Calculated properties

According to r2SCAN meta-GGA, Hf3NbN (space group Pm-3m) has a bulk modulus of 175 GPa.

At the HISS+SOC level, Pt2AuTe6 (space group P-31m, #162) shows a density of states within about 0.2 eV of the Fermi level of 0.352 states/eV per atom.

At the DFT (PBEsol) level, ordered Mg0.5Hg0.25Zn0.25Se0.75S0.25 (space group Cm, #8) (at 1.5 GPa) shows a volume of 24 Å³/atom.

At the r2SCAN meta-GGA level, Zr2WAl (space group P4/mmm, #123) (on the lattice of Ti2WAl) shows a mean distance to the nearest neighbour of 2.754 Å and a mean distance from the Zr site to its 14 nearest neighbours of 2.942 Å.

According to r2SCAN meta-GGA, CsMnBiCl6 (space group P312, #149) has an energy of formation of -1.6 eV/atom.

According to DFT-LDA, C9H7N3 (space group P-1, #2) (remark: doubtful: it includes the strain energy of another functional's geometry) has an energy of formation of 0.0 eV/atom.

At the r2SCAN+rVV10 level, Ti7Ni6 (space group R-3m) (+0.75% biaxial strain in the (0001) plane) shows a density of states within about 0.4 eV of the Fermi level of 1.162 states/eV per atom, an energy relative to the unstrained cell of 1.459 meV/atom and a mean in-plane stress, positive in tension of 2.158 GPa.

According to r2SCAN+D3(BJ), C16H20S2 (space group P-1, #2) (at 2 GPa) has a volume of 8 Å³/atom.